Calculated properties

formula & symmetry & case & observed & functional & remark & result \\
\hline
Mn2VTiS8 & P1, No. 1 & - & - & rVV10 & - & average DOS within approximately ±0.4 eV of the Fermi level 0.434 states/eV per atom; spin polarisation near the Fermi level -24.13 %; highest spin moment of any atom 2.713 μ_B; E − E(P-1 order, 67% unlike pairs) -6.675 meV per atom \\
Hg4Rh3Ru3Cr2 & Pmmm, No. 47 & - & - & DFT-r2SCAN & - & average DOS within approximately ±0.4 eV of the Fermi level 0.828 states/eV per atom; spin polarisation near the Fermi level 12.34 %; highest spin moment of any atom 2.157 μ_B \\
ZrSc4S & C2/c, No. 15 & at 2 GPa & - & DFT-PBEsol & - & average DOS within approximately ±0.4 eV of the Fermi level 1.010 states/eV per atom \\
Pd6TiZr2Hf3 & Cmm2, No. 35 & - & - & r2SCAN+D3(BJ) & - & average DOS within approximately ±0.4 eV of the Fermi level 0.862 states/eV per atom \\
RuBiO3 & Pm-3m & on the lattice of CrBiO3 & - & vdW-DF & - & average DOS within approximately ±0.4 eV of the Fermi level 0.766 states/eV per atom \\
Ag7Cr & I4/mmm, No. 139 & - & - & DFT-PBEsol & not the ground state; doubtful & average DOS within approximately ±0.4 eV of the Fermi level 0.372 states/eV per atom \\
La4Pd3Rh & P-1 & -2% biaxial strain in the (001) plane & - & DFT-PBEsol & - & average DOS within approximately ±0.4 eV of the Fermi level 0.699 states/eV per atom; energy relative to the unstrained structure 5.244 meV per atom; average in-plane stress (σxx + σyy)/2 (tensile > 0) -1.777 GPa \\
ordered Pd5Se0.5S3.5 & P1, No. 1 & -1% uniaxial strain along [010] & - & DFT-PBEsol & - & average DOS within approximately ±0.4 eV of the Fermi level 0.424 states/eV per atom; energy relative to the unstrained structure 0.476 meV per atom; tension-positive uniaxial stress -0.888 GPa \\
Ni9Co2Mn & P4/mmm, No. 123 & at 4 GPa & - & AM05 & doubtful & average DOS within approximately ±0.4 eV of the Fermi level 1.274 states/eV per atom \\
SnNiRe & P-43m, No. 215 & at 15 GPa & - & DFT-PBEsol & - & average DOS within approximately ±0.4 eV of the Fermi level 0.905 states/eV per atom; highest spin moment of any atom 0.001 μ_B \\
Zn3Ge & Immm & - & - & DFT-PBEsol & - & average DOS within approximately ±0.4 eV of the Fermi level 0.303 states/eV per atom \\
OsY6O12 & R-3, No. 148 & - & - & optPBE-vdW & - & average DOS within approximately ±0.4 eV of the Fermi level 0.217 states/eV per atom; spin polarisation near the Fermi level 92.12 %; highest spin moment of any atom 1.366 μ_B \\
Ir3CoGe2 & P3m1, No. 156 & - & - & DFT-r2SCAN & - & average DOS within approximately ±0.4 eV of the Fermi level 0.440 states/eV per atom; spin polarisation near the Fermi level -11.46 %; highest spin moment of any atom 1.604 μ_B \\
Ni6PdIr2Pt3 & Pmm2, No. 25 & - & - & GAM & - & average DOS within approximately ±0.4 eV of the Fermi level 1.355 states/eV per atom; spin polarisation near the Fermi level -49.79 %; highest spin moment of any atom 0.826 μ_B \\
Mn3Nb2Ta & P4/mmm, No. 123 & - & - & DFT-PBEsol & - & average DOS within approximately ±0.4 eV of the Fermi level 0.460 states/eV per atom \\
CoTi3S6 & R3, No. 146 & R3 order with 50% unlike pairs & - & DFT-PBEsol & - & average DOS within approximately ±0.4 eV of the Fermi level 0.616 states/eV per atom; spin polarisation near the Fermi level 5.60 %; highest spin moment of any atom 0.864 μ_B; energy relative to the R-3 ordering 67.14 meV per atom \\
CoNi2Pt3Al6 & Pm & on the lattice of CoNi2Cu3Al6 & - & DFT-r2SCAN & - & average DOS within approximately ±0.4 eV of the Fermi level 0.336 states/eV per atom; spin polarisation near the Fermi level -8.11 %; highest spin moment of any atom 1.096 μ_B \\
Co5RuMoW & C2, No. 5 & - & - & HISS & - & average DOS within approximately ±0.4 eV of the Fermi level 0.364 states/eV per atom \\
Ti3IrCo2 & P-3m1 & +2% uniaxial strain along [1-100] & - & DFT-PBEsol & - & average DOS within approximately ±0.4 eV of the Fermi level 1.013 states/eV per atom; spin polarisation near the Fermi level 9.81 %; highest spin moment of any atom 1.144 μ_B; energy relative to the unstrained structure 3.003 meV per atom; tension-positive uniaxial stress 3.578 GPa \\
TaMo2WO8 & P2/m, No. 10 & - & - & DFT-r2SCAN & - & average DOS within approximately ±0.4 eV of the Fermi level 0.424 states/eV per atom \\
InBN2 & P3m1, No. 156 & - & - & r2SCAN+rVV10 & - & average DOS within approximately ±0.4 eV of the Fermi level 0.478 states/eV per atom \\
WNb11 & Cmmm, No. 65 & - & - & DFT-HSE06 & - & average DOS within approximately ±0.4 eV of the Fermi level 1.106 states/eV per atom \\
CoPt3 & C2/m & spins 120° spiral & CoPt3 (L1_2 ordered, Pm-3m): ordered moment 1.64 μB (for Co, bulk, chemically ordered, polarized neutron scattering) & DFT-PBEsol & - & average DOS within approximately ±0.4 eV of the Fermi level 1.342 states/eV per atom; highest spin moment of any atom 1.935 μ_B; E − E(parallel-spin start) 64.99 meV per Co atom \\
Pt4NbS6Se4 & P3m1, No. 156 & - & - & SCAN+rVV10 & - & average DOS within approximately ±0.4 eV of the Fermi level 0.194 states/eV per atom \\